When the reaction O-H* + SiH2(NEt2)2 → O-SiH(NEt2)2* + H2 (first ligand exchange) on OH-terminated α-cristobalite SiO2(101) with 4.9 OH nm⁻² as single silanols (cell area 1.63 nm²) is calculated with r2SCAN+rVV10, the final-state Si–O bond length (new bond) is 1.64 Å.
We ran r2SCAN+rVV10 on the etch step (*Si)2(*SiH)SiBr + H2O(g) → (*Si)2SiBr(OH) + *SiH2 (H2O breaking the Si-Si dimer bond) on (2×1)-reconstructed Si(100) surface with each dimer atom capped by a single H (cell area 1.18 nm²) and found that its product Si-O bond length (new bond) is 1.65 Å and its product Si-H bond length (new bond) is 1.48 Å.
We ran r2SCAN+rVV10 on the reaction O-H* + SiMe2(C2H4CF3)(NMe2) → O-SiMe2(C2H4CF3)* + HNMe2 (SiMe2(C2H4CF3)(NMe2) = (dimethylamino)dimethyl(3,3,3-trifluoropropyl)silane) on a-Al2O3 with a surface OH coverage of 7.2 per nm² (surface cell area 1.11 nm²) (remark: one patch of a glass that a learned potential made; the slab has a lower form) and found that its product-state length of the newly formed Si–O bond is 1.68 Å.